Si dangling bond (backed by two N and one O) with added O near the interface of Si4O5N2 on Si(001), 1.9 Å deep in a-Si4O5N2, measured from interface 1 by r2SCAN (remark: one site in one model; the site was built around H, so may be tight; a lower structure may be missing; the passivant also bonds to other atoms; not checked against measurements) => binding energy (positive if bound) relative to a free O atom (charge -1 before and after) 7.95 eV, binding energy (positive if bound) relative to a free O atom (Fermi level at the VBM of Si) 5.91 eV, binding energy (positive if bound) relative to a free O atom (Fermi level at mid-gap of Si) 6.66 eV, binding energy (positive if bound) relative to a free O atom (Fermi level at the CBM of Si) 7.35 eV